{"formula": "clean α-Al2O3(0001)", "case": "Al atom (bonded to O and 2 C, and to 3 O of the surface) of intact adsorbed AlMe2(OiPr), adsorption density 0.73 nm⁻²", "xc": "r²SCAN on r²SCAN+rVV10 geometries", "remark": "at best metastable, as a reacted form is lower", "Bader charge of Al (ground state) [e]": 2.47, "Bader charge of Al (with the core hole, counting its charge) [e]": 2.70, "adsorbate's gain of Bader electrons with the core hole (which overstates the charge transfer)": 0.30}